First-principles data

r²SCAN+rVV10 run on trigonal Cu9K (space group P-31m, trigonal) finished: cell volume per atom = 16.0 Å³ per atom
r²SCAN run on monoclinic AsBi7La8O32 (space group P2, monoclinic) finished: ΔEf = -2.19 eV atom⁻¹
r²SCAN run on Hf2VSi2 (space group P4/mbm), (110) surface finished: specific surface energy = 2.40 J/m2
PBEsol run on cubic B12O25Zn8 (space group P-43m, cubic) finished: bulk modulus B = 159 GPa
r²SCAN run on cubic double perovskite Ba2NaO6Os finished: ΔEf = -2.22 eV atom⁻¹
r²SCAN run on cubic O7PbV2 (space group Pa-3, cubic) finished: density = 3.88 g/cm³, decomposition energy (negative if stable) = 77 meV per atom, cohesive energy = 5.20 eV atom⁻¹
r²SCAN+rVV10 run on tetragonal Sc2W7 (space group I4/mmm, tetragonal), no spin finished: density = 15.10 g/cm³, cohesive energy = 7.23 eV atom⁻¹, total DOS at the Fermi energy = 0.924 per eV per atom
r²SCAN run on tetragonal AlNbO6Ti (space group I4, tetragonal) finished: net magnetic moment μ = 0.00 μ_B/atom
r²SCAN run on La2HfN2S2 (space group I41/acd), face: (0 0 1) finished: {001} Wulff area fraction = 60 %
r²SCAN run on cubic Ru2TaZr(1 1 1) (space group Fm-3m, cubic) finished: workfunction = 3.09 eV
r²SCAN run on orthorhombic CuIn5Ni35Ta5Te4 (space group Amm2, orthorhombic) finished: shear modulus of elasticity = 72 GPa, Young modulus = 188 GPa
HSE06 run on hexagonal Ba2IrNbO6 (space group P6_3/mmc, hexagonal) finished: ΔEf = -2.46 eV atom⁻¹